First-principles data

## B2NP [R3m, No. 160]
DFT (r2SCAN) results
hole effective mass m_h* harmonically averaged over directions: 0.289 m_e